Calculated properties

Task: estimate the rev-vdW-DF2//r2SCAN+rVV10 result for the reaction Zr(N2H4)* + N2H4(g) → Zr(N2H4)2* at a top Zr atom (originally bonded to 6 F) on β-ZrF4(100) (1.54 nm² cell) (remark: not checked against measurements; a state may be metastable).
Answer: reaction energy of ligand uptake -1.01 eV

Q: What does r2SCAN+rVV10 give for the reaction Al* + NMe3(g) → Al(NMe3)* at a top Al atom (originally bonded to 3 F and 3 O) on surface-fluorinated α-Al₂O₃(0001), 10.2 F nm⁻² (on a reconstructed surface, cell area 1.37 nm²) (remark: not checked against measurements; a state may be metastable; the surface has many rebuilt forms, and lower ones may exist)?
A: The reaction energy of ligand uptake is -1.83 eV.

Task: estimate the RPBE//r2SCAN+rVV10 result for the reaction Ga* + CO(g) → Ga(CO)* at a top Ga atom (originally bonded to 5 F) on 5-fold site on the GaF₃(011̄2) surface (in-plane supercell area: 2.01 nm2) (remark: not checked against measurements).
Answer: reaction energy of ligand uptake -0.33 eV

Task: estimate the RPBE//r2SCAN+rVV10 result for the reaction Zr* + F* + Hacnac(g) → Zr(acnac)* + HF(g) (acnac = 4-iminopent-2-en-2-olate) at the added Zr atom (originally bonded to 6 F) on β-ZrF₄(100) bearing one additional ZrF₄ unit (in-plane supercell area: 1.54 nm2) (remark: not checked against measurements).
Answer: reaction energy of ligand uptake 0.01 eV

Task: estimate the HSE06-D3(BJ)//r2SCAN+rVV10 result for the reaction Ga(tfac)* + Cl* + Htfac(g) → Ga(tfac)2* + HCl(g) (tfac = trifluoroacetylacetonate) at a top Ga atom (originally bonded to 3 N and 2 Cl) on GaN (0001) slab carrying 0.75 Cl per top Ga (in-plane supercell area: 1.05 nm2) (remark: not checked against measurements; a state may be metastable; crowded by its periodic images; the polar slab has an unscreened field).
Answer: reaction energy of ligand uptake 2.99 eV

Q: What does rev-vdW-DF2//r2SCAN+rVV10 give for the reaction Zr* + THF(g) → Zr(THF)* at a top Zr atom (originally bonded to 6 F; already out on the surface, 6.4 Å from its lattice site) on fluorinated monoclinic ZrO2(-111), with 18.0 F per nm² (in a rebuilt form of the surface, 1.33 nm² cell) (remark: not checked against measurements; includes a rearrangement of the surface; the surface has many rebuilt forms, and lower ones may exist; the surface is metastable, as it has a lower form)?
A: The reaction energy of ligand uptake is -1.36 eV.

Q: What does RPBE//r2SCAN+rVV10 give for the reaction Al* + pyridine(g) → Al(py)* (py = pyridine) at a top Al atom (originally bonded to 5 F) on amorphous AlF3 (1.39 nm² cell) (remark: not checked against measurements; one site of one small amorphous model)?
A: The reaction energy of ligand uptake is -0.41 eV.

Task: estimate the HSE06-D3(BJ)//r2SCAN+rVV10 result for the reaction Hf(C2H5)3* + F* + C2H6(g) → Hf(C2H5)4* + HF(g) at a top Hf atom (originally bonded to 6 F) on a-HfOF₂ (in-plane supercell area: 1.39 nm2) (remark: not checked against measurements; one site of one small amorphous model).
Answer: reaction energy of ligand uptake 2.95 eV

Task: estimate the RPBE//r2SCAN+rVV10 result for the reaction Sn* + F* + CH3COOH(g) → Sn(CH3COO)* + HF(g) at a top Sn atom (originally bonded to 6 F) on (001) surface of SnF₄ (in-plane supercell area: 1.65 nm2) (remark: not checked against measurements).
Answer: reaction energy of ligand uptake 0.09 eV

Q: What does ωB97M-V//r2SCAN+rVV10 give for the reaction Mn(CNCH3)* + CNCH3(g) → Mn(CNCH3)2* at a top Mn atom (originally bonded to 5 Cl) on MnCl2(10-14) (1.58 nm² cell) (remark: not checked against measurements; a state may be metastable)?
A: The reaction energy of ligand uptake is -0.57 eV.

Task: estimate the rev-vdW-DF2//r2SCAN+rVV10 result for the reaction Ni* + NMe3(g) → Ni(NMe3)* at the added Ni atom (originally bonded to 4 Cl) on (101̄4) NiCl₂ with one additional NiCl₂ unit (in-plane supercell area: 1.44 nm2) (remark: not checked against measurements).
Answer: reaction energy of ligand uptake -1.84 eV

Q: What does rev-vdW-DF2//r2SCAN+rVV10 give for the reaction Ti(acnac)* + Hacnac(g) → Ti(acnac)2* + H* (on O) (acnac = 4-iminopent-2-en-2-olate) at a top Ti atom (originally bonded to 5 O) on TiO₂ (rutile, P4₂/mnm, clean (110) surface) (in-plane supercell area: 1.15 nm2) (remark: not checked against measurements; a state may be metastable; crowded by its periodic images; sensitive to the slab's thickness)?
A: The reaction energy of ligand uptake is -0.44 eV.

Task: estimate the r2SCAN+rVV10 result for the reaction La* + N2H4(g) → La(N2H4)* at a top La atom (originally bonded to 8 Cl) on LaCl3(10-10) (1.96 nm² cell) (remark: not checked against measurements).
Answer: reaction energy of ligand uptake -1.28 eV